Computed values

Compound	Space group	Functional	Mean distance from Pd to its 4 nearest neighbours [Å]
zirconium palladium platinum silicide (Zr₂PdPt₃Si₄)	C222, #21	r2SCAN	2.421
barium copper palladium oxide (BaCu₂PdO₄)	Ama2, #40	r2SCAN	2.112